First-principles data

r²SCAN+rVV10 predicts that the reaction 2 SiC4H11O3* → SiC4H12O3* + C4H9 + SiHO3* at a full inhibitor layer of butyltrihydroxysilane (bound by Si(nBu)(OH)3 → SiC4H11O3* + ½ H2; 5.6 per nm²) on bare TiN(100) slab (slab cell with a surface area of 1.78 nm²) (remark: other bonds change too) has a Bader charge of the reacting Ti atom at the transition state of 1.98 e, a Bader charge of the reacting Si atom at the transition state of 3.19 e and a Bader charge of the reacting C atom at the transition state of -0.15 e.